DFT results

- non-crystalline SiO2 with 4.1 surface OH groups per square nanometer, reaction O-[C5H13O2Si]* + MoOCl4 → O-MoOCl3* + [C5H13O2Si]Cl at a full inhibitor layer of trimethoxy(propyl)silane (bound by Si(nPr)(OMe)3 + H* → SiC5H13O2* + CH4O; 2.8 per nm²), 1.45 nm² periodic slab model: optB88-vdW//r2SCAN+rVV10 (remark: not checked against measurements; one patch of a glass that a learned potential made; the slab has a lower form) transition-state energy (relative to the separated reactants) 1.29 eV, activation barrier (from the adsorbed state) 1.95 eV, reaction energy (from the separated reactants to the adsorbed products) 0.09 eV, reaction energy (from the separated reactants to the separated products) 1.11 eV